Simulation summary

r²SCAN+rVV10 gives perovskite CsCaF3 a calculated E_gap of 8.08 eV.

HSE06, with the vacuum from r²SCAN+rVV10 gives the (001) surface of Ga2Al2SeS5 in P2/m a HSE06 ionization potential of 7.89 eV and an E_vac − EC (HSE06) of 5.40 eV.

hybrid DFT (HSE06) gives Ba2ZnAsN in P21/m a calculated direct band gap of 1.38 eV.

r²SCAN+rVV10 predicts that RbAcTe2 in R-3m has a formation enthalpy of -1.76 eV per atom.

RPBE gives the (1 1 1) face of ThUAl6 in Fm-3m a RPBE-calculated hydrogen adsorption energy ΔE_H* of -0.37 eV.

DFT (r2SCAN) predicts that Rb3MoO4(OH) in C2 has a STH binding energy of 0.84 eV and a hole polaron level above the VBM of 1.87 eV.

DFT (r2SCAN) predicts that Ta2N3F in C2/m has a net magnetic moment μ of 0.00 μB/atom.

DFT (r2SCAN) gives BaFe2Al9 in P6/mmm a mean atomic volume of 18.1 Å^3/atom.

r²SCAN+rVV10 predicts that NbMo2Re in Immm has a formation enthalpy of -0.12 eV per atom.

r²SCAN+rVV10 gives CaAu2 in I4/mmm a formation enthalpy of -0.68 eV per atom.

r²SCAN+rVV10 predicts that ThZrSn in I4/mmm has a net magnetic moment μ of 0.00 μB/atom.

DFT (r2SCAN) gives the (11-22) face of NbAu2 in P6/mmm an E_vac − EF of 4.74 eV.

HSE06 defect energies in mass action predicts that 4H-SiC, doped with 10^20.68 cm⁻³ Al, grown at 2200 °C with anion share 1 has a log10 p (cm^-3) of 20.24, a common logarithm of the compensating charge per cubic centimetre of 19.14 and a solute supersaturation Δμ of 0.432 eV.

DFT-PBEsol predicts that Co2VGa in Fm-3m has a crystal density of 8.63 g/cc and a D(EF) of 0.44 per eV per atom.

LDA predicts that the TiN/1.8 nm HfO2/0.7 nm SiO2 gate stack with 3 N in the O layer has a Vth of 0.0413 V, a channel charge Qch/q of 10.4 10¹²/cm², a Φm,eff of 4.25 eV and a work of separation of 7.79 J/m2.

DFT (r2SCAN) gives KAl2SbO6 in C2/m a formation enthalpy of -2.49 eV per atom.